Computed values

Formula; System; Method; Remark; Result
amorphous In-Ga-Zn-O (In:Ga:Zn = 5:1:3); "O atom (bonded to 2 In and 1 Ga; to 2 In, 1 Ga and 1 Zn without the defect; 3.02 Å from the defect) at interstitial H (charge +1; as a hydroxyl; nearest metals Zn at 2.6 Å, In at 2.8 Å, Zn at 2.8 Å, In at 2.9 Å and Ga at 3.0 Å)"; DFT (r2SCAN); "such values missed their lab check; a learned potential made the glass; includes a lasting rearrangement of the glass"; "quadrupole coupling C_Q of ¹⁷O 3.26 MHz; field-gradient asymmetry η 0.16"
amorphous In-Ga-Zn-O (In:Ga:Zn = 3:1:2); O atom (bonded to 3 In and 1 Zn at 2.14 to 2.21 Å), melt-quench model no. 1, without defects; LAK on r²SCAN geometries; "such values missed their lab check; a learned potential made the glass"; quadrupole coupling C_Q of ¹⁷O 3.31 MHz
amorphous In-Ga-Zn oxide (In:Ga:Zn = 1:3:2); O atom (bonded to 3 Ga at 1.87 to 1.90 Å), defect-free, quenched sample 7; r²SCAN with semicore states; "such values missed their lab check; a learned potential made the glass"; quadrupole coupling C_Q of ¹⁷O 6.28 MHz
In-Ga-O in the amorphous phase (In:Ga at. ratio 1:1); "O atom (neighbours Ga at 1.87 Å (which has 4 O), Ga at 1.88 Å (4 O), Ga at 1.91 Å (3 O); 3.16 Å from the defect) at an O vacancy (charge 0; the missing O was bonded to 2 In and 1 Ga; nearest metals Ga at 1.5 Å, In at 1.7 Å, In at 2.7 Å, Ga at 3.1 Å and Ga at 3.2 Å)"; DFT (r2SCAN); "such values missed their lab check; a learned potential made the glass"; "quadrupole coupling C_Q of ¹⁷O 5.04 MHz; field-gradient asymmetry η 0.63"
amorphous In-Ga-Zn oxide (In:Ga:Zn = 4:2:3); "O atom (bonded to 1 Ga and 2 Zn; 2.64 Å from the defect) at interstitial H (charge +1; as a hydroxyl; nearest metals Zn at 2.5 Å, Zn at 2.5 Å, In at 2.5 Å, Ga at 2.8 Å and Ga at 2.8 Å)"; HSE06 on r²SCAN geometries; "such values missed their lab check; a learned potential made the glass"; quadrupole coupling C_Q of ¹⁷O 4.13 MHz
melt-quenched amorphous InGaZnO₄ (quench rate 3 K/ps); O atom (bonded to 2 In and 1 Zn at 1.96 to 2.07 Å), melt-quench model no. 4, without defects; HSE06 on r²SCAN geometries; "such values missed their lab check; a learned potential made the glass"; quadrupole coupling C_Q of ¹⁷O 4.55 MHz
amorphous In-Ga oxide (In:Ga = 2:1); "O atom (bonded to 2 In and 1 Ga; 2.80 Å from the defect) at interstitial H (charge -1; as H on metal; nearest metals In at 1.9 Å, In at 1.9 Å, In at 2.8 Å, In at 3.0 Å and In at 3.3 Å)"; LAK on r²SCAN geometries; "such values missed their lab check; a learned potential made the glass; usually not the lowest form at this charge; includes a lasting rearrangement of the glass"; quadrupole coupling C_Q of ¹⁷O 3.28 MHz
amorphous In-Ga-Zn oxide (In:Ga:Zn = 2:2:1); O atom (bonded to 2 In and 1 Ga at 1.95 to 2.27 Å), defect-free, quenched sample 7; HSE06 on r²SCAN geometries; "such values missed their lab check; a learned potential made the glass"; quadrupole coupling C_Q of ¹⁷O 3.53 MHz
In-Ga-O in the amorphous phase (In:Ga at. ratio 1:2); "O atom (bonded to 1 In and 2 Ga; to 2 In and 2 Ga without the defect; 3.77 Å from the defect) at an O vacancy holding two H (charge +2; as one H on metal and a hydroxyl; the missing O was bonded to 1 In and 2 Ga; nearest metals Ga at 1.8 Å, In at 2.1 Å, Ga at 2.2 Å, In at 3.3 Å and Ga at 3.6 Å)"; HSE06 on r²SCAN geometries; "such values missed their lab check; a learned potential made the glass; the structure isn't a minimum in HSE06"; quadrupole coupling C_Q of ¹⁷O 4.48 MHz
amorphous In-Ga-Zn-O (In:Ga:Zn = 1:2:1); "O atom (bonded to 1 In, 2 Ga and 1 Zn; to 1 In and 2 Ga without the defect; 3.95 Å from the defect) at an O vacancy holding one H (charge +1; as H on metal; the missing O was bonded to 1 In, 1 Ga and 1 Zn; nearest metals Ga at 1.7 Å, Zn at 1.9 Å, In at 2.9 Å, Zn at 3.5 Å and Ga at 3.5 Å)"; DFT (r2SCAN); "such values missed their lab check; a learned potential made the glass; includes a lasting rearrangement of the glass"; "quadrupole coupling C_Q of ¹⁷O 4.17 MHz; field-gradient asymmetry η 0.67"
In-Zn-O in the amorphous phase (In:Zn at. ratio 1:3); O atom (bonded to 1 In and 3 Zn at 1.93 to 2.12 Å), melt-quench model no. 4, without defects; LAK on r²SCAN geometries; "such values missed their lab check; a learned potential made the glass"; quadrupole coupling C_Q of ¹⁷O -1.70 MHz
amorphous In-Ga-Zn-O (In:Ga:Zn = 1:1:4); O atom (bonded to 1 In and 2 Zn at 1.90 to 2.10 Å), melt-quench model no. 1, without defects; LAK on r²SCAN geometries; "such values missed their lab check; a learned potential made the glass"; quadrupole coupling C_Q of ¹⁷O 3.28 MHz